1. Heusler HfCu2Al in Fm-3m, neutral Al vacancy, 32-atom cell: HSE12s density of states within about 0.4 eV of the Fermi level 0.261 states/eV per atom
2. FeCoNi2B2 in Cm, Ir substituting for Co, 1 in 6: PBEsol density of states within about 0.4 eV of the Fermi level 0.904 states/eV per atom, spin polarisation near the Fermi level -39.39 %, largest spin moment on one atom 2.012 μB
3. cubic BaAgAlH$_6$ (barium silver aluminum hydride) in #216, neutral Al vacancy (VAl), 36 atoms/cell: PBEsol density of states within about 0.4 eV of the Fermi level 0.144 states/eV per atom
4. hexagonal OSi$_3$Ti$_5$ in #193, neutral Si vacancy (VSi), 36 atoms/cell: r2SCAN+rVV10 density of states within about 0.4 eV of the Fermi level 0.570 states/eV per atom
5. Ba2SrPd4Sn3 in P-4m2, neutral Pd vacancy (site 3 of 3), 30-atom cell: vdW-DF2 density of states within about 0.4 eV of the Fermi level 0.661 states/eV per atom
6. monoclinic PtSSe in #8: LDA density of states within about 0.4 eV of the Fermi level 0.157 states/eV per atom
7. α-C$_2$SiTi$_3$, substitutional Al impurity at the Ti site (AlTi) (6-fold site), substitution level 1/24: HSE06 density of states within about 0.4 eV of the Fermi level 0.245 states/eV per atom
8. tetragonal intermetallic FeIr$_9$Rh$_2$ in #123, substitutional Cu impurity at the Rh site (CuRh), substitution level 1/8: PBEsol density of states within about 0.4 eV of the Fermi level 1.105 states/eV per atom, spin polarisation near the Fermi level 6.97 %, largest spin moment on one atom 2.118 μB
9. orthorhombic intermetallic ZrZnInAl in #47, neutral antisite In on the Al sublattice (InAl), 32 atoms/cell: HSE06 density of states within about 0.4 eV of the Fermi level 0.224 states/eV per atom
10. trigonal Cr$_2$WMoN$_4$ (chromium tungsten molybdenum nitride) in #156, substitutional Sn impurity at the Cr site (SnCr) (site 2 of 4), 8.33% Sn doping: PBEsol (remark: doubtful) density of states within about 0.4 eV of the Fermi level 0.552 states/eV per atom, spin polarisation near the Fermi level 4.29 %, net spin moment of the cell 2.835 μB, largest spin moment on one atom 1.406 μB
11. MnRuCoGa in F-43m: PBEsol density of states within about 0.4 eV of the Fermi level 0.748 states/eV per atom, spin polarisation near the Fermi level 75.37 %, largest spin moment on one atom 2.604 μB
12. tetragonal Nb$_3$B$_2$ (niobium boride) in #127, substitutional Cd impurity at the Nb site (CdNb) (12-fold site), substitution level 1/18: r2SCAN+rVV10 density of states within about 0.4 eV of the Fermi level 0.318 states/eV per atom
13. monoclinic Bi$_3$Ge$_4$InTe$_{10}$ in #6, neutral antisite Ge on the Te sublattice (GeTe) (site 10 of 10), 36 atoms/cell: r2SCAN+rVV10 (remark: doubtful: the average over energy may be far from the value at the Fermi level itself, and can even change the other way) density of states within about 0.4 eV of the Fermi level 0.256 states/eV per atom
14. trigonal C$_6$Mo$_3$Si$_2$Ti in #156, substitutional vanadium impurity at the Ti site, substitution level 1/4: r2SCAN+SOC density of states within about 0.4 eV of the Fermi level 0.435 states/eV per atom
15. Mg2In4AlZnSn4 in I222: PBEsol density of states within about 0.4 eV of the Fermi level 0.370 states/eV per atom, highest zone-centre vibration of the computed cell 236.1 cm⁻¹, energy of mixing from MgIn2ZnSn2 and MgIn2AlSn2 in the Ibam structure 1.228 meV/atom
16. tetragonal CaCuO$_2$ (calcium copper oxide) in #123, substitutional Pt impurity at the Ca site (PtCa), substitution level 1/8: PBEsol density of states within about 0.4 eV of the Fermi level 0.326 states/eV per atom